Calculated properties

formula; symmetry; theory; plasma frequency [eV]; rms Fermi velocity [×10⁵ m/s]; resistivity times mean free path [×10⁻¹⁶ Ω m²]; lowest plasma frequency [eV]; highest plasma frequency [eV]; resistivity times mean free path along best axis [×10⁻¹⁶ Ω m²]
LaCu9Ag2; No. 166; r2SCAN; 4.18; 5.13; 15.6; 3.94; 4.64; 13.8
Ba3Pt2Zn3; No. 63; r2SCAN; 2.71; 3.71; 26.9; 2.42; 3.19; 20.3
Ti6Zn5Ga; No. 65; r2SCAN; 2.31; 2.21; 21.5; 2.25; 2.36; 20.8
La3O2Se2; No. 12; r2SCAN; 1.21; 2.17; 82.6; 0.52; 1.87; 37.6